Calculated properties

crystal, case, functional, remark, Zr 3d5/2 chemical shift referenced to the substrate's own Zr 3d5/2 line [eV]
OH-terminated m-ZrO₂(1̄11) (4.5 bridging OH nm⁻²), "surface Zr atom (bonded to 6 O, and to Cl of the adsorbate; 1.6 Å below the adsorbate-free surface's top heavy atom) beside the adsorbed product of the step O-H* + SiH2Cl2 → O-SiH2Cl* + HCl, adsorbate coverage of 0.75 per nm²", PBEsol ΔSCF on r2SCAN+rVV10 geometries, "its lab check passed, but had no case like this; the product may have lower forms; less sure for a transition metal in a compound", 0.01